First-principles data

With DFT (r2SCAN), we obtain for B2F2O3Pb (space group P31m, no. 157) an average on-site IFC (Pb) of 105 N/m, an average on-site IFC (B) of 502 N/m, an average on-site IFC (O) of 396 N/m and an average on-site IFC (F) of 184 N/m.
Calculations on AsBeNa (space group P6_3/mmc, no. 194) with DFT (r2SCAN) yield an average on-site IFC (Na) of 32 N/m, an average on-site IFC (Be) of 132 N/m and an average on-site IFC (As) of 153 N/m.
Calculations on FeNiS4 (space group P2_1/c, no. 14) with DFT (r2SCAN) yield an average on-site IFC (Ni) of 127 N/m, an average on-site IFC (Fe) of 249 N/m and an average on-site IFC (S) of 200 N/m.
Calculations on Ge3O9Sb2 (space group P6_3/m, no. 176) with r2SCAN+rVV10 yield an average on-site IFC (Ge) of 594 N/m, an average on-site IFC (Sb) of 305 N/m and an average on-site IFC (O) of 271 N/m.
Calculations on O6SbScTi (space group P-31c, no. 163) with DFT (r2SCAN) yield an average on-site IFC (Sc) of 178 N/m, an average on-site IFC (Ti) of 327 N/m, an average on-site IFC (Sb) of 590 N/m and an average on-site IFC (O) of 220 N/m.
With DFT (r2SCAN), we obtain for pyrochlore Cd2O7Os2 an average on-site IFC (Cd) of 116 N/m, an average on-site IFC (Os) of 607 N/m and an average on-site IFC (O) of 213 N/m.
With DFT (r2SCAN), we obtain for P3RbZn4 (space group P4/mmm, no. 123) an average on-site IFC (Rb) of 23 N/m, an average on-site IFC (Zn) of 78 N/m and an average on-site IFC (P) of 123 N/m.
Calculations on CaAlSiO4F (space group C2/c) with DFT (r2SCAN) yield an average on-site IFC (Ca) of 150 N/m, an average on-site IFC (Al) of 342 N/m, an average on-site IFC (Si) of 733 N/m, an average on-site IFC (O) of 311 N/m and an average on-site IFC (F) of 194 N/m.
Calculations on BrNSr2 (space group R-3m, no. 166) with DFT (r2SCAN) yield an average on-site IFC (Sr) of 96 N/m, an average on-site IFC (N) of 85 N/m and an average on-site IFC (Br) of 46 N/m.
Calculations on ordered Sn0.5Ge0.5S (space group Pmc2_1, no. 26) with r2SCAN+rVV10 yield an average on-site IFC (Sn) of 82 N/m, an average on-site IFC (Ge) of 99 N/m and an average on-site IFC (S) of 95 N/m.
Calculations on As2Gd5IO10 (space group C2/m, no. 12) with DFT (r2SCAN) yield an average on-site IFC (Gd) of 201 N/m, an average on-site IFC (As) of 403 N/m, an average on-site IFC (O) of 172 N/m and an average on-site IFC (I) of 71 N/m.
Calculations on O7V3Zn (space group P-1, no. 2) with r2SCAN+U yield an average on-site IFC (Zn) of 161 N/m, an average on-site IFC (V) of 326 N/m and an average on-site IFC (O) of 222 N/m.